Calculated properties

In2GeSiO7 in Cm, Hf(In), 1 out of 8
functional: DFT-PBE
a-axis lattice constant: 6.838 angstrom
unit cell dimension b: 8.841 angstrom
cell parameter along the c axis: 4.887 angstrom
average distance from the dopant site to its 6 nearest neighbors: 2.109 angstrom
volume change per atom: 1.256 %

ZrTa2Mo3C6 in P2/m
functional: DFT-PBEsol
a-axis lattice constant: 5.422 angstrom
unit cell dimension b: 3.121 angstrom
cell parameter along the c axis: 7.677 angstrom
crystallographic density Dx: 10.39 g cm⁻³
mean nearest-neighbour distance: 2.176 angstrom
∠(a, c) of the conventional cell: 90.16 °

TaSiC2 in P3m1, Ti(Ta) (site 1 of 2), biaxially strained by +1.5% in the ordered crystal's own (0001) plane, 1 out of 8
functional: DFT-PBE
a-axis lattice constant: 3.270 angstrom
cell parameter along the c axis: 10.86 angstrom
average distance from the dopant site to its 4 nearest neighbors: 2.072 angstrom
volume change per atom: -0.403 %

MnS2 in Fd-3m
functional: DFT-PBEsol
a-axis lattice constant: 9.373 angstrom

ordered W0.5Mo0.5N in P3m1, -2% biaxial strain in the (0001) plane
functional: DFT-PBE
a-axis lattice constant: 2.804 angstrom
cell parameter along the c axis: 11.63 angstrom

TiSn2S3Se3 in P3m1, Bi(Sn) (next to 3 S and 3 Se), doped with 25% bismuth
functional: r²SCAN+D3(BJ)
a-axis lattice constant: 3.675 angstrom
cell parameter along the c axis: 18.11 angstrom
average distance from the dopant site to its 6 nearest neighbors: 2.756 angstrom
volume change per atom: 1.359 %

chalcopyrite BeGeP2, B(Be), 1 out of 8
functional: DFT-PBEsol
a-axis lattice constant: 5.177 angstrom
cell parameter along the c axis: 10.20 angstrom
average distance from the dopant site to its 4 nearest neighbors: 2.002 angstrom
volume change per atom: -1.802 %

rhombohedral BiAlO3
functional: DFT-PBE
a-axis lattice constant: 5.422 angstrom
cell parameter along the c axis: 13.46 angstrom
crystallographic density Dx: 8.255 g cm⁻³
mean nearest-neighbour distance: 1.985 angstrom
average distance from Bi to its 6 nearest neighbors: 2.427 angstrom
measured: a = 5.375, c = 13.393 Å (trigonal), density = 8.201 g/cm³ (perovskite, from unit-cell volume)

LiC6 in Cmmm, O(C), 1 out of 24
functional: DFT-PBE
a-axis lattice constant: 4.290 angstrom
unit cell dimension b: 7.515 angstrom
cell parameter along the c axis: 3.930 angstrom
average distance from the dopant site to its 3 nearest neighbors: 1.594 angstrom
volume change per atom: 4.075 %

SnSi3C4 in P3m1, Bi substituting for Sn, 1 in 4
functional: DFT-PBEsol
a-axis lattice constant: 3.200 angstrom
cell parameter along the c axis: 10.67 angstrom
average distance from the dopant site to its 4 nearest neighbors: 2.221 angstrom
volume change per atom: 1.387 %

ordered Ga0.5Al0.5Sb0.25As0.75 in Amm2
functional: DFT-PBEsol
a-axis lattice constant: 4.091 angstrom
unit cell dimension b: 8.191 angstrom
cell parameter along the c axis: 11.57 angstrom

CdZnSeTe in P1, Ga substituting for Zn (next to 1 Se and 3 Te), 1 in 6
functional: DFT-r2SCAN
a-axis lattice constant: 4.344 angstrom
unit cell dimension b: 7.509 angstrom
cell parameter along the c axis: 11.56 angstrom
average distance from the dopant site to its 4 nearest neighbors: 2.661 angstrom
volume change per atom: 1.600 %

boron arsenide, (110) surface slab, ~14 Å thick
functional: DFT-PBEsol
a-axis lattice constant: 3.376 angstrom
unit cell dimension b: 4.774 angstrom
mean nearest-neighbour distance: 2.045 angstrom
geometric thickness (center to center of the outermost atoms): 12.17 angstrom

GaP in P3m1
functional: DFT-PBEsol
a-axis lattice constant: 3.833 angstrom
cell parameter along the c axis: 6.312 angstrom

HfTi4N5 in I4/m
functional: DFT-PBE
a-axis lattice constant: 6.825 angstrom
cell parameter along the c axis: 4.329 angstrom
crystallographic density Dx: 7.246 g cm⁻³
mean nearest-neighbour distance: 2.111 angstrom
minimum interatomic distance: 2.098 angstrom

TaWMoN3 in P3m1, Bi(Ta), 1 out of 4
functional: DFT-PBEsol
a-axis lattice constant: 2.900 angstrom
cell parameter along the c axis: 8.783 angstrom
average distance from the dopant site to its 6 nearest neighbors: 2.455 angstrom
volume change per atom: 4.116 %

ThCr2Si2 in I4/mmm, Hf(Th), 1 out of 5
functional: DFT-PBEsol
a-axis lattice constant: 3.948 angstrom
cell parameter along the c axis: 10.42 angstrom
average distance from the dopant site to its 16 nearest neighbors: 3.135 angstrom
volume change per atom: -3.254 %

φ-AgIn2 in I4/mcm
functional: DFT-PBE
a-axis lattice constant: 6.952 angstrom
cell parameter along the c axis: 5.814 angstrom
crystallographic density Dx: 7.979 g cm⁻³
mean nearest-neighbour distance: 2.971 angstrom
minimum interatomic distance: 2.907 angstrom
measured: a = 6.883, c = 5.615 Å (CuAl2 type)

molybdenum mononitride in P6_3/mmc, Mn(Mo) (site 1 of 2), 1 out of 16
functional: DFT-PBE
a-axis lattice constant: 2.857 angstrom
cell parameter along the c axis: 11.38 angstrom
average distance from the dopant site to its 6 nearest neighbors: 2.174 angstrom
volume change per atom: -0.536 %

Hg3STe2 in P3m1
functional: DFT-PBEsol
a-axis lattice constant: 4.465 angstrom
cell parameter along the c axis: 10.96 angstrom
crystallographic density Dx: 7.798 g cm⁻³
mean nearest-neighbour distance: 2.683 angstrom
minimum interatomic distance: 2.533 angstrom

hcp copper
functional: DFT-PBEsol
a-axis lattice constant: 2.512 angstrom
cell parameter along the c axis: 4.156 angstrom

Nb3S4 in P6_3/m
functional: DFT-r2SCAN
a-axis lattice constant: 9.627 angstrom
cell parameter along the c axis: 3.398 angstrom
crystallographic density Dx: 4.956 g cm⁻³
mean nearest-neighbour distance: 2.479 angstrom
minimum interatomic distance: 2.459 angstrom
measured: a = 9.583, c = 3.376 Å (hexagonal)

ZrGe3O8 in P2/m
functional: DFT-PBEsol
a-axis lattice constant: 4.530 angstrom
unit cell dimension b: 2.979 angstrom
cell parameter along the c axis: 9.119 angstrom
crystallographic density Dx: 5.900 g cm⁻³
mean nearest-neighbour distance: 1.917 angstrom
∠(a, c) of the conventional cell: 90.32 °

ordered Hf0.6Zr0.4S1.8Se0.2 in Cm, P(S) (site 4 of 9), 1 out of 18
functional: rVV10
a-axis lattice constant: 32.07 angstrom
unit cell dimension b: 3.685 angstrom
cell parameter along the c axis: 5.847 angstrom
average distance from the dopant site to its 3 nearest neighbors: 2.577 angstrom
volume change per atom: -0.787 %